Calculated properties

Task: estimate the DFT (r2SCAN) result for MgRu2O6 [P42/mnm, No. 136].
Answer: net spin moment 0.00 Bohr magnetons per atom

Task: estimate the DFT (r2SCAN) result for Sm2Au9Al14 [I4/mmm, No. 139] (remark: 4f moments left out).
Answer: net spin moment 0.00 Bohr magnetons per atom

Task: estimate the DFT (r2SCAN) result for Li5Ba4B30 [P4/m, No. 83] (remark: the magnetic order is undecided).
Answer: net spin moment 0.02 Bohr magnetons per atom

Q: What does DFT (r2SCAN) give for Sc5Ti10N18 [C2/m, No. 12]?
A: The net spin moment is 0.00 Bohr magnetons per atom.

Task: estimate the r2SCAN+rVV10 result for Ag5S3 [P21/c, No. 14].
Answer: net spin moment 0.00 Bohr magnetons per atom

Task: estimate the r2SCAN+rVV10 result for Ta3Al3Bi4 [P6/mmm, No. 191].
Answer: net spin moment 0.00 Bohr magnetons per atom

Q: What does DFT (r2SCAN) give for V11Mn8Al5 [P4/mmm, No. 123]?
A: The net spin moment is 0.52 Bohr magnetons per atom.

Q: What does optB86b-vdW give for C2OF6 [C2, No. 5]?
A: The net spin moment is 0.00 Bohr magnetons per atom.